Calculated properties

crystal; symmetry; system; observed; method; remark; formation energy [eV per atom]
Rh3CoNi2; R32, No. 155; -; -; SevenNet-0 (machine-learned potential); -; 0.1
LaPt2GeSi; P4/nmm; -; -; GGA-PBEsol; doubtful: it includes the strain energy of another functional's geometry; -1.1
LiZn; Pm-3m, No. 221; -; -; PBE+D3(BJ); doubtful: it includes the strain energy of another functional's geometry; -0.2
Hf4PtS8Se2; Cm, No. 8; 2D form, 1L; -; PBE+D3(BJ); -; -1.2
ordered WS1.5Se0.5; Pm, No. 6; -; -; PET-MAD-S 1.6+D3(BJ) (machine-learned potential); -; -0.9
BiSbSeTe2; R3m, No. 160; -; -; PBEsol+D3(BJ); -; -0.2
ordered GeS0.5Te0.5; Cm, No. 8; -; -; r²SCAN; doubtful: it includes the strain energy of another functional's geometry; -0.1
Hf2Zr2P4ICl3; -; sheet; -; MACE-MPA-0+D3(BJ) (machine-learned potential); -; -1.0
ZrPtS4; Imma, No. 74; -; -; GGA-PBEsol; doubtful: it includes the strain energy of another functional's geometry; -0.9
Hf3TiSe8; C2/m; -; -; SevenNet-0 (machine-learned potential); doubtful: it includes the strain energy of another functional's geometry; -1.3
ilmenite-type ZnSnO3; -; -; -; SCAN; doubtful: it includes the strain energy of another functional's geometry; -1.8
KHgAs; P63/mmc, No. 194; -; -; PET-MAD-S 1.6 (machine-learned potential); -; -0.5
CoAg; P-6m2, No. 187; -; -; PET-OMat-S (machine-learned potential); -; 0.4
MgGaN; P4/nmm; -; -; PBEsol+D3(BJ); doubtful: it includes the strain energy of another functional's geometry; -0.6
ordered Hf2.5Zr0.5N4; R-3m, No. 166; -; -; LDA; doubtful: it includes the strain energy of another functional's geometry; -2.0
ordered Mo0.5W0.5VO4; P1, No. 1; -; -; SCAN; doubtful: it includes the strain energy of another functional's geometry; -2.4
LuLaTe6; Amm2, No. 38; -; -; PBE+D3; doubtful: it includes the strain energy of another functional's geometry; -0.9
In2GaAs3; Imm2, No. 44; -; -; MACE-MPA-0 (machine-learned potential); -; -0.3
alpha-MoB2; P6/mmm; -; formation enthalpy -96.3 kJ/mol, or -0.333 eV/atom (hexagonal, 298 K); LDA; doubtful: it includes the strain energy of another functional's geometry; -0.3
LaY; P3m1, No. 156; -; -; GGA-PBE; -; 0.0
HfCl4; P2/c, No. 13; -; formation enthalpy -991.6 kJ/mol; r²SCAN+D3(BJ); -; -2.2
Ba2N; R-3m, No. 166; -; -; PW91; doubtful: it includes the strain energy of another functional's geometry; -0.5
AlZr2NbO8; I-4, No. 82; -; -; r²SCAN; -; -3.4
MoSeTe; Pm; sheet, 1 layer; -; LDA; doubtful: it includes the strain energy of another functional's geometry; -0.4
In3Se2S; Cm, No. 8; 2D form, 1L; -; PBE+D3(BJ); -; -0.5
LaNi2Si; R-3m; -; -; MACE-MPA-0 (machine-learned potential); -; -0.7
TiS3; P21/m; sheet, 1 layer; -; LDA; doubtful: it includes the strain energy of another functional's geometry; -1.2
Mg2Sc2AlGaO8; Pm; -; -; GGA-PBEsol; -; -3.0
ZrTiSe4; -; sheet; -; GGA-PBE; -; -1.2
GePbN2O; Cm; -; -; LDA; doubtful: it includes the strain energy of another functional's geometry; -0.2
PtCdAl4; R-3m, No. 166; -; -; GGA-PBEsol; -; -0.4
PbSbAsO6; P312, No. 149; -; -; TPSS; doubtful: it includes the strain energy of another functional's geometry; -1.4